Q: What does HSE06 give for Al8CoNi3 [Pm-3m] (remark: doubtful)?
A: The mixing energy relative to CoAl2 and NiAl2 in the Fm-3m structure is -4.819 meV atom⁻¹.